Formula  Space group  Theory  Result
cesium rubidium lutetium telluride CsRb<sub>2</sub>LuTe<sub>3</sub>  #12  r2SCAN+rVV10  occupied Lu 4f band centre relative to the VBM -4.15 eV; electron occupation of the 5s subshell per tellurium atom 1.8; occupied Te 5s band centre relative to the VBM -9.36 eV; electron occupation of the 5p subshell per tellurium atom 5.0; occupied Te 5p band centre relative to the VBM -0.80 eV
barium magnesium indium phosphide Ba<sub>2</sub>MgIn<sub>2</sub>P<sub>4</sub>  #12  r2SCAN+rVV10  occupied P 3p band centre relative to the VBM -2.43 eV
sodium copper neptunium selenide NaCuNpSe<sub>3</sub>  #63  r2SCAN meta-GGA  occupied Se 4p band centre relative to the VBM -2.37 eV
CaLaAsTe  #160  r2SCAN+rVV10  occupied As 4p band centre relative to the VBM -1.06 eV; electron occupation of the 5s subshell per tellurium atom 1.8; occupied Te 5s band centre relative to the VBM -10.41 eV; electron occupation of the 5p subshell per tellurium atom 5.0; occupied Te 5p band centre relative to the VBM -2.04 eV